First-principles data

crystal, space group, system, method, result, lab value
Sb2SiTe4, R-3m, carbon in an interstitial position, "the study of a defect (r2SCAN+rVV10, against HSE06's band edges)", defect formation energy at mid-gap under the most favorable growth conditions 3.24 eV; energy to form the interstitial from its elemental reservoir at a mid-gap Fermi level 2.62 eV, -
kotulskite (PdTe), P63/mmc, (10-10) surface, DFT-LDA, workfunction 4.98 eV, -
RbGe3As3, Pnma, -, r²SCAN, shear modulus of elasticity 12 GPa; elastic modulus 28 GPa, -
MgRh3B2, P6/mmm, -, r²SCAN, formation energy from the elements -0.51 eV per atom, -
Cd4Se3S, Pmn21, -, r2SCAN+rVV10, ionisation energy of a hydrogen-like donor 18.1 meV; hydrogenic donor radius 42.1 Å; static permittivity εs in the screened Coulomb potential of a point charge 9.4, -
BaAgP, P63/mmc, (10-12) surface, r²SCAN, IP 3.04 eV, -
Ga3AlO6, P-1, -, r²SCAN, compression modulus 188 GPa, -
La4Au, C2/m, -, GGA-PBEsol, V/N 31.0 A^3/atom, -
NbSiAs, P4/nmm, -, r²SCAN, compression modulus 160 GPa, -
AlB2-type NbB2, -, -, r²SCAN, formation energy from the elements -0.76 eV per atom, formation enthalpy -60 kcal/mol (298 K)
orthorhombic perovskite ScVO3, -, -, HSE, formation energy from the elements -3.21 eV per atom, -
GaTeCl, Pnnm, -, r2SCAN+rVV10, net magnetization 0.00 μB per atom, -
Rb3Mo2Cl9, P63/mmc, (10-10) surface plane, r2SCAN+U+rVV10, IP 6.17 eV, -
BaPd5As2, Immm, (103) surface plane, RPBE, surface formation energy 0.57 J/m2, -
GdAgGe, P-62m, -, r²SCAN, density 8.86 g/cc; ΔE vs. competing phases -58 meV atom⁻¹; cohesive energy per atom 4.26 eV per atom; electronic density of states at the Fermi level N(EF) 0.08 per eV per atom, -
Na2PdS2, Cmc21, (010) surface plane, r²SCAN, surface formation energy 0.58 J/m2, -